First-principles data

gaseous PdH(acac)⁺, doublet, rearranged, cation of: (acetylacetonato)hydridopalladium by ωB97X-D3(BJ) -> closest Pd-H distance 2.932 Å, closest Pd-O distance 2.061 Å